First-principles data

[transition-state theory on r²SCAN+rVV10] a-GeO₂, reaction Ge-O + HBr → Ge-Br + H-O of one molecule with one Ge-O bond, at one 1.74 Å bond picked for a low transition state, with the attacked Ge bonded to 4 O, and the leaving O to 2 Ge at an angle of 131° to the bond (remark: not checked against measurements; a learned potential made the glass; rough, as the saddle's unstable mode wasn't resolved; the attacked bond doesn't fully break; a higher saddle may lie on the way; no tunnelling or back reaction): log10 of the prefactor in s⁻¹ (including the zero-point term, 900 °C) = 12.3
[transition-state theory on r²SCAN+rVV10] BSG oxide with a 4:15 B-to-Si atomic ratio (simulation cell Si₃₀B₈O₇₂), reaction Si-O + H2 → Si-H + H-O of one molecule with one Si-O bond, at one 1.63 Å bond picked for a low transition state and for a low product, with the attacked Si bonded to 4 O, and the leaving O to 1 B and 1 Si at an angle of 137° to the bond (remark: not checked against measurements; the glass is a bond-switching model; no tunnelling or back reaction): log10 of the prefactor in s⁻¹ (including the zero-point term, 900 °C) = 11.8
[transition-state theory on r²SCAN+rVV10] amorphous organosilicate dielectric (SiCOH) with a CH₂ bridge fraction of 0.25 (model composition Si₃₂C₁₆O₄₈H₃₂), reaction Si-C + H2S → Si-SH + H-C of one molecule with one Si-C bond, at one 1.9 Å bond picked for a low product, with the attacked Si bonded to 1 O and 3 C, and the leaving C to 2 H and 2 Si at angles of 108°, 109° and 117° to the bond (remark: not checked against measurements; the glass is a bond-switching model; no tunnelling or back reaction): log10 of the prefactor in s⁻¹ (including the zero-point term, 25 °C) = 14.5, log10 of the rate constant in s⁻¹ (once the molecule is beside the bond, 400 °C) = -6.3, log10 of the rate per bond in s⁻¹ (in equilibrium with the gas at 1 bar, 400 °C) = -13.8, log10 of the prefactor in s⁻¹ (including the zero-point term, 400 °C) = 13.6, log10 of the rate constant in s⁻¹ (once the molecule is beside the bond, 900 °C) = 2.0, log10 of the rate per bond in s⁻¹ (in equilibrium with the gas at 1 bar, 900 °C) = -5.4
[transition-state theory on r²SCAN+rVV10] amorphous Si₅₂N₅₆H₁₆ (a model of Si-rich SiN:H at 13 at.% H concentration), reaction Si-Si + HCl → Si-Cl + H-Si of one molecule with one Si-Si bond, at one 2.43 Å bond picked for a low transition state, with the attacked Si bonded to 1 H, 2 N and 1 Si, and the leaving Si to 3 N and 1 Si at angles of 91°, 98° and 145° to the bond (remark: not checked against measurements; the glass is a bond-switching model; no tunnelling or back reaction): log10 of the prefactor in s⁻¹ (including the zero-point term, 900 °C) = 12.9
[transition-state theory on r²SCAN+rVV10] a-SiO_x with x = 1.75 (simulation cell: Si₄₀O₇₀), reaction Si-Si + HCl → Si-Cl + H-Si of one molecule with one Si-Si bond, at one 2.3 Å bond picked for a low product, with the attacked Si bonded to 3 O and 1 Si, and the leaving Si to 3 O and 1 Si at angles of 110°, 110° and 111° to the bond (remark: not checked against measurements; the glass is a bond-switching model; other bonds change too; the highest of 2 saddles; no tunnelling or back reaction): log10 of the prefactor in s⁻¹ (including the zero-point term, 25 °C) = 11.9, log10 of the rate constant in s⁻¹ (once the molecule is beside the bond, 400 °C) = -5.6, log10 of the rate per bond in s⁻¹ (in equilibrium with the gas at 1 bar, 400 °C) = -8.9, log10 of the prefactor in s⁻¹ (including the zero-point term, 400 °C) = 11.8, log10 of the rate constant in s⁻¹ (once the molecule is beside the bond, 900 °C) = 1.7, log10 of the rate per bond in s⁻¹ (in equilibrium with the gas at 1 bar, 900 °C) = -2.6
[transition-state theory on r²SCAN+rVV10] amorphous WO3, reaction W-O + H2 → W-H + H-O of one molecule with one W-O bond, at one 1.69 Å bond picked as typical, with the attacked W bonded to 5 O, and the leaving O to 1 W (remark: not checked against measurements; a learned potential made the glass; its cells are open ones, with large voids; reducing the cations instead may be far more favourable; the attacked bond doesn't fully break; no tunnelling or back reaction): log10 of the prefactor in s⁻¹ (including the zero-point term, 25 °C) = 11.0, log10 of the prefactor in s⁻¹ (including the zero-point term, 400 °C) = 10.8, log10 of the prefactor in s⁻¹ (including the zero-point term, 900 °C) = 10.6
[transition-state theory on r²SCAN+rVV10] a-Y₂O₃, reaction Y-O + H2 → Y-H + H-O of one molecule with one Y-O bond, at one 2.32 Å bond picked for a low transition state, with the attacked Y bonded to 6 O, and the leaving O to 3 Y at angles of 96° and 131° to the bond (remark: not checked against measurements; a learned potential made the glass; other bonds change too; includes the molecule's move from another atom, where it may react more easily; no tunnelling or back reaction): log10 of the prefactor in s⁻¹ (including the zero-point term, 25 °C) = 13.6, log10 of the prefactor in s⁻¹ (including the zero-point term, 400 °C) = 13.1, log10 of the prefactor in s⁻¹ (including the zero-point term, 900 °C) = 12.8
[transition-state theory on r²SCAN+rVV10] a-As₂Se₃, reaction As-As + HCl → As-Cl + H-As of one molecule with one As-As bond, at one 2.5 Å bond picked as typical, with the attacked As bonded to 2 Se and 1 As, and the leaving As to 2 Se and 1 As at angles of 89° and 101° to the bond (remark: not checked against measurements; a learned potential made the glass; the highest of 2 saddles; no tunnelling or back reaction): log10 of the prefactor in s⁻¹ (including the zero-point term, 900 °C) = 12.4
[transition-state theory on r²SCAN+rVV10] a-La₂O₃, reaction La-O + NH3 → La-NH2 + H-O of one molecule with one La-O bond, at one 2.46 Å bond picked as typical, with the attacked La bonded to 7 O, and the leaving O to 4 La at angles of 104°, 106° and 135° to the bond (remark: not checked against measurements; a learned potential made the glass; other bonds change too; includes the molecule's move from another atom, where it may react more easily; the attacked bond doesn't fully break; no tunnelling or back reaction): log10 of the prefactor in s⁻¹ (including the zero-point term, 25 °C) = 15.1, log10 of the prefactor in s⁻¹ (including the zero-point term, 400 °C) = 14.2, log10 of the prefactor in s⁻¹ (including the zero-point term, 900 °C) = 14.0